Compound; Symmetry; Case; Theory; Calculated minimum direct band gap [eV]
TeAsCl; P3m1; 2D sheet, 2 layers; LDA; 0.724